{"formula": "Mg3Au12In", "sg": "P4/mmm", "case": "neutral Au vacancy (site 5 of 5), 32-atom cell, from the pure elements", "xc": "r2SCAN", "E_form [eV]": 0.32}
{"formula": "La2Ag2SiSn", "sg": "P3m1", "case": "neutral Ag-on-Si antisite, 24-atom cell, from the pure elements", "xc": "PBEsol", "remark": "doubtful: the cells may differ in a second way, such as a distortion that only some of them made, so their differences needn't come from the stated change", "E_form [eV]": 1.02}
{"formula": "AgAu2Te4", "sg": "No. 15", "case": "neutral point defect N_i, 28-atom cell, from the pure elements", "xc": "r2SCAN+D4", "remark": "doubtful: it includes the strain energy of another functional's geometry", "E_form [eV]": 2.13}
{"formula": "Zr3InB", "sg": "Pm-3m", "case": "neutral B vacancy, 35-atom cell, from the pure elements", "xc": "PET-OMat-S (machine-learned potential)", "E_form [eV]": 1.61}
{"formula": "YIrInGa4", "sg": "P4/mmm", "case": "neutral Ir vacancy, 28-atom cell, from the pure elements", "xc": "mBEEF", "remark": "doubtful: it includes the strain energy of another functional's geometry", "E_form [eV]": 3.20}
{"formula": "SnTi2Sr3O9", "sg": "No. 164", "case": "neutral point defect Ti_Sr (site 1 of 2), 30-atom cell, from the pure elements", "xc": "LDA", "remark": "doubtful: it includes the strain energy of another functional's geometry", "E_form [eV]": 4.95}
{"formula": "SrCa3Au4", "sg": "P4/mmm", "case": "neutral Ca vacancy (site 2 of 3), 32-atom cell, from the pure elements", "xc": "r2SCAN+SOC", "remark": "doubtful: it includes the strain energy of another functional's geometry", "E_form [eV]": 1.73}
{"formula": "Mg4SrGe3", "sg": "No. 123", "case": "neutral point defect V_Mg, 32-atom cell, from the pure elements", "xc": "rVV10", "remark": "doubtful: it includes the strain energy of another functional's geometry", "E_form [eV]": 0.71}
{"formula": "YbSi3", "sg": "I4/mmm", "case": "neutral H interstitial, 64-atom cell, Yb-rich", "xc": "SG4", "remark": "doubtful: it includes the strain energy of another functional's geometry", "E_form [eV]": 0.81}
{"formula": "Sc4Sb2PS", "sg": "No. 10", "case": "neutral point defect V_Sc (next to 2 P, 1 S and 3 Sb), 32-atom cell, from the pure elements", "xc": "OFR2", "remark": "doubtful: it includes the strain energy of another functional's geometry", "E_form [eV]": 3.27}
{"formula": "MoTa7", "sg": "No. 47", "case": "neutral point defect Ta_Mo, 32-atom cell, Mo-rich", "xc": "PBEsol", "E_form [eV]": 0.46}
{"formula": "Y2Pd2Ga3", "sg": "C2/m", "case": "neutral Pd vacancy, 28-atom cell, from the pure elements", "xc": "MS-B86bl", "remark": "doubtful: it includes the strain energy of another functional's geometry", "E_form [eV]": 2.16}
{"formula": "Rh2MnTeO8", "sg": "No. 10", "case": "neutral point defect V_Rh, 24-atom cell, from the pure elements", "xc": "BEEF-vdW", "remark": "doubtful: it includes the strain energy of another functional's geometry", "E_form [eV]": 2.74}
{"formula": "Hf6PtTe2", "sg": "P31m", "case": "neutral Te-on-Hf antisite (11-fold site), 27-atom cell, from the pure elements", "xc": "r2SCAN", "E_form [eV]": 1.15}
{"formula": "SnSi3C2Ge2", "sg": "Fmm2", "case": "neutral Si interstitial, 32-atom cell, from the pure elements", "xc": "r2SCAN", "remark": "doubtful: the cells may differ in a second way, such as a distortion that only some of them made, so their differences needn't come from the stated change", "E_form [eV]": 2.17}
{"formula": "V6PtIn", "sg": "Pm-3", "case": "neutral In vacancy, 32-atom cell, from the pure elements", "xc": "mBEEF", "remark": "doubtful: it includes the strain energy of another functional's geometry", "E_form [eV]": 2.92}